First-principles data

r2SCAN gives YIrZn (Pnma) a mean atomic volume of 18.8 Å³/atom.
r2SCAN+rVV10 shifted to the HSE06 gap gives FrK2As (Fm-3m) a long-wavelength limit of the optical refractive index n∞ of 2.63, an electronic part of the relative permittivity (εel) of 6.93, an index of refraction at 589 nm of 3.24, a photon energy at which the direct absorption coefficient reaches 1 μm⁻¹ of 1.33 eV, a calculated absorption edge offset above Eg of 0.04 eV and a photon energy at which the direct absorption coefficient reaches 10 μm⁻¹ of 1.97 eV.